We ran MACE-MPA-0 (machine-learned potential) on Sn replacing Nb (Sn_Nb) in tetragonal Ti₂NbN₃ [I4/mmm] (1 out of 5) and found that its substitution energy is 4.50 eV.
We ran DFT (LDA) on S replacing Se (S_Se) in orthorhombic SbSeI [Pnma] (1 out of 8) (remark: doubtful: it includes the strain energy of another functional's geometry) and found that its substitution energy is -0.23 eV.
We ran MACE-MPA-0 (machine-learned potential) on Te replacing S (Te_S) (8-fold site) in tetragonal RbCu₄S₃ [P4/mmm] (1 out of 12) and found that its substitution energy is 0.23 eV.
We ran MACE-MPA-0 (machine-learned potential) on vanadium replacing Hf in orthorhombic HfZrTi₂N₄ [Cmmm] (1 out of 4) and found that its substitution energy is 1.52 eV.